DFT results

Crystal & Symmetry & Case & Functional & Remark & Result \\
\hline
scandium yttrium gallium nitride ScYGa$_{2}$N$_{4}$ & R3m & - & MACE-MPA-0 (machine-learned potential) & - & lowest optical phonon at the zone centre (negative if imaginary) -137.6 cm⁻¹ \\
NiIrGeSi & Pmc2$_{1}$ & uniaxial [010] strain of -1.5% & BLYP & - & density of states within about 0.2 eV of the Fermi level 0.329 states/eV per atom \\
ReTaSe$_{3}$Te & P3m1 & at 3 GPa & PBE+D3(BJ) & - & volume 20.4 Å³ per atom \\
Ta-Os-Fe-Ir compound Ta$_{4}$OsFe$_{2}$Ir & R$\bar{3}$m & uniaxial [0001] strain of -3.6% & GGA-PBE & - & density of states within about 0.2 eV of the Fermi level 0.820 states/eV per atom; spin polarisation near the Fermi level 28.46 %; largest spin moment on one atom 1.765 μB; energy relative to the unstrained cell 16.01 meV/atom; uniaxial stress, positive in tension -9.659 GPa \\
ordered Sc$_{0.5}$Ga$_{0.375}$Al$_{0.125}$N & P3m1 & - & PET-OMat-S (machine-learned potential) & - & shear modulus (Hill average) 63.85 GPa; Young's modulus (Hill average) 167.6 GPa; elastic constant C11 242.1 GPa; elastic constant C12 99.87 GPa; elastic constant C13 107.9 GPa; elastic constant C33 227.7 GPa \\
ZnHg$_{6}$SeTe$_{6}$ & R3m & +2% biaxial strain in (0001), no Poisson relaxation & GGA-PBE & - & energy relative to the unstrained cell 6.742 meV/atom; mean in-plane stress, positive in tension 1.514 GPa \\
barium lead zirconium oxide BaPbZr$_{2}$O$_{6}$ & Pmm2 & -3% biaxial strain in (001), no Poisson relaxation & GGA-PBEsol & without LO-TO splitting & highest zone-center phonon frequency 798 cm⁻¹ \\
tantalum titanium carbide TaTiC$_{2}$ & P$\bar{6}$m2 & - & PET-MAD-S 1.6 (machine-learned potential) & - & volume 11.6 Å³ per atom \\
double perovskite Cs2AgInBr6 & Fm-3m & - & GGA-PBE & doubtful: the gap is so narrow that the bands may be inverted & hole mass (harmonic mean over directions) 0.521 m_e \\
ordered Ba$_{0.5}$Ca$_{0.5}$ZrO$_{3}$ & P4/mmm & - & SCAN & doubtful: it includes the strain energy of another functional's geometry & formation energy -3.57 eV per atom \\
ordered Ag$_{3}$CrO$_{4}$Br$_{0.5}$Cl$_{0.5}$ & P4mm & - & DFT-LDA & - & volume 14.8 Å³ per atom \\
Ag-Au-Cu-Sn compound Ag$_{3}$AuCu$_{2}$Sn$_{2}$ & Pm & - & GGA-PBEsol & - & shortest distance from Ag to its first shell of neighbours 2.695 Å; longest distance from Ag to its first shell of neighbours 3.149 Å \\